{"formula": "AlAsIn2N2", "sg": "P3m1", "case": "(0001)-plane biaxial strain: +2%", "xc": "r2SCAN meta-GGA", "ε⊥ (normal to the (0001) plane) [%]": -1.307}
{"formula": "CoGe2NiSi2", "sg": "R3m", "case": "(0001)-plane biaxial strain: +2%", "xc": "r2SCAN meta-GGA", "ε⊥ (normal to the (0001) plane) [%]": -1.484}
{"formula": "Al3MnNi2Y3", "sg": "P-62m", "case": "(0001)-plane biaxial strain: -2.25%", "xc": "DFT (PBEsol)", "ε⊥ (normal to the (0001) plane) [%]": 3.202}
{"formula": "Sn4S4SeTe3", "sg": "P3m1", "case": "+1% biaxial strain in the (0001) plane", "xc": "r²SCAN+D3(BJ)", "ε⊥ (normal to the (0001) plane) [%]": -0.933}
{"formula": "Co4ZnSi3", "sg": "R3", "case": "-1.6% biaxial strain in the (0001) plane", "xc": "r2SCAN meta-GGA", "ε⊥ (normal to the (0001) plane) [%]": 1.171}
{"formula": "MoSe4Ta2Te2", "sg": "P3m1", "case": "(0001)-plane biaxial strain: +3%", "xc": "r²SCAN+rVV10", "ε⊥ (normal to the (0001) plane) [%]": -1.056}
{"formula": "AuCuFe2O4", "sg": "P-6m2", "case": "+2.4% biaxial strain in the (0001) plane", "xc": "r2SCAN meta-GGA", "ε⊥ (normal to the (0001) plane) [%]": -1.275}
{"formula": "S3SeW2", "sg": "R3m", "case": "(0001)-plane biaxial strain: -2.4%", "xc": "r²SCAN+D3(BJ)", "ε⊥ (normal to the (0001) plane) [%]": 1.257}
{"formula": "Ga7AlTe3Se5", "sg": "P3m1", "case": "-0.75% biaxial strain in the (0001) plane", "xc": "r²SCAN+D3(BJ)", "ε⊥ (normal to the (0001) plane) [%]": 0.529}
{"formula": "Hf2S4Se6Sn3", "sg": "P3m1", "case": "(0001)-plane biaxial strain: +1.5%", "xc": "r²SCAN+D3(BJ)", "ε⊥ (normal to the (0001) plane) [%]": -1.004}
{"formula": "InNi3S2Sn", "sg": "R-3m", "case": "(0001)-plane biaxial strain: -0.75%", "xc": "r2SCAN meta-GGA", "ε⊥ (normal to the (0001) plane) [%]": 0.504}
{"formula": "Bi8Te3", "sg": "R-3m", "case": "(0001)-plane biaxial strain: -1%", "xc": "r2SCAN meta-GGA", "ε⊥ (normal to the (0001) plane) [%]": 1.536}